When GaNi$_2$O$_4$ [Fd-3m] is calculated with r2SCAN+U, the heat of formation is -1.50 eV atom⁻¹.
We ran r2SCAN+U on alpha-copper diarsenate and found that its maximum local magnetic moment is 0.75 μ_B, its μ_0M_s is 0.00 T and its energetic preference for ferromagnetism over the lowest-lying alternative ordering is -16 meV per magnetic atom.